Within rev-vdW-DF2 on r2SCAN+rVV10 geometries, single Al atom on freestanding pristine monolayer 1H-MoSe2 (remark: the same calculation in r2SCAN+rVV10 missed its lab check) is found to have a binding energy (at its deepest site, against the free atom, positive if bound) of 1.26 eV and an energy relative to the free atom (at the transition state for passing through) of 0.97 eV.
one Pb atom on suspended single-layer 1H-WS2 with a vacancy cluster of one W plus three nearest-neighbour S atoms, cut from the top face was studied in HSE06+rVV10 on r2SCAN+rVV10 geometries (remark: the same calculation in r2SCAN+rVV10 missed its lab check), where its binding energy (at its deepest site, against the free atom, positive if bound) equals 3.38 eV, its energy relative to the free atom (at the transition state for passing through) equals -1.66 eV, its energy relative to an adatom on the pristine sheet (at its deepest site) equals -2.43 eV and its energy relative to an adatom on the pristine sheet (at the transition state for passing through) equals -0.71 eV.
Within rev-vdW-DF2 on r2SCAN+rVV10 geometries, isolated Ir atom on free-standing monolayer h-BN with a tetravacancy (one N and its 3 neighbours removed) whose 6 rim sites are occupied by O (remark: the same calculation in r2SCAN+rVV10 missed its lab check) is found to have a binding energy (at its deepest site, against the free atom, positive if bound) of 0.58 eV, an energy relative to the free atom (at the transition state for passing through) of 0.03 eV, an energy relative to an adatom on the pristine sheet (at its deepest site) of 0.42 eV and an energy relative to an adatom on the pristine sheet (at the transition state for passing through) of 1.02 eV.
Within rev-vdW-DF2 on r2SCAN+rVV10 geometries, one Co atom on free-standing monolayer h-BN with a 21.8° tilt boundary of pentagons and heptagons, with N-N bonds (remark: the same calculation in r2SCAN+rVV10 missed its lab check) is found to have a binding energy (at its deepest site, against the free atom, positive if bound) of 1.87 eV and an energy relative to an adatom on the pristine sheet (at its deepest site) of -1.31 eV.